Computed values

orthorhombic magnesium ruthenium silicide MgRu₂Si [No. 63]
functional: r2SCAN
mean Bader effective charge Q_B of Mg: 1.59 e
mean Bader effective charge Q_B of Ru: -1.18 e
mean Bader effective charge Q_B of Si: 0.77 e

orthorhombic intermetallic Ba₈Ag₂Au₃ [No. 65]
functional: r2SCAN
mean Bader effective charge Q_B of Ba: 1.03 e
mean Bader effective charge Q_B of Ag: -1.60 e
mean Bader effective charge Q_B of Au: -1.69 e

RbKAgF6 [Cm]
functional: r2SCAN
mean Bader effective charge Q_B of Rb: 0.92 e
mean Bader effective charge Q_B of K: 0.92 e
mean Bader effective charge Q_B of Ag: 1.77 e
mean Bader effective charge Q_B of F: -0.60 e

tetragonal Sr₂Cu₄As₃P [No. 115]
functional: r2SCAN
mean Bader effective charge Q_B of Sr: 1.42 e
mean Bader effective charge Q_B of Cu: 0.09 e
mean Bader effective charge Q_B of As: -0.83 e
mean Bader effective charge Q_B of P: -0.70 e

orthorhombic intermetallic Ca₅Pd₆Sn [No. 71]
functional: r2SCAN
mean Bader effective charge Q_B of Ca: 1.33 e
mean Bader effective charge Q_B of Pd: -1.16 e
mean Bader effective charge Q_B of Sn: 0.32 e

Sr6Ga3O [Cmc21]
functional: r2SCAN
mean Bader effective charge Q_B of Sr: 1.25 e
mean Bader effective charge Q_B of Ga: -1.98 e
mean Bader effective charge Q_B of O: -1.57 e

monoclinic barium nickel hydride Ba₂NiH₄ [No. 15]
functional: r2SCAN
mean Bader effective charge Q_B of Ba: 1.33 e
mean Bader effective charge Q_B of Ni: -0.26 e
mean Bader effective charge Q_B of H: -0.60 e

MgPd2Zn3 [C2/c]
functional: r2SCAN
mean Bader effective charge Q_B of Mg: 1.59 e
mean Bader effective charge Q_B of Pd: -0.93 e
mean Bader effective charge Q_B of Zn: 0.09 e

monoclinic sodium yttrium manganese selenide Na₂YMnSe₄ [No. 10]
functional: r2SCAN
mean Bader effective charge Q_B of Na: 0.86 e
mean Bader effective charge Q_B of Y: 1.96 e
mean Bader effective charge Q_B of Mn: 1.23 e
mean Bader effective charge Q_B of Se: -1.23 e

monoclinic intermetallic Hf₈Fe₂Pt [No. 12]
functional: r2SCAN
mean Bader effective charge Q_B of Hf: 0.85 e
mean Bader effective charge Q_B of Fe: -2.14 e
mean Bader effective charge Q_B of Pt: -2.56 e

CsRbKI3 [P21/m]
functional: r2SCAN+rVV10
mean Bader effective charge Q_B of Cs: 0.82 e
mean Bader effective charge Q_B of Rb: 0.83 e
mean Bader effective charge Q_B of K: 0.82 e
mean Bader effective charge Q_B of I: -0.82 e

tetragonal LiAcOTe [No. 129]
functional: r2SCAN
mean Bader effective charge Q_B of Li: 0.87 e
mean Bader effective charge Q_B of Ac: 2.17 e
mean Bader effective charge Q_B of O: -1.45 e
mean Bader effective charge Q_B of Te: -1.58 e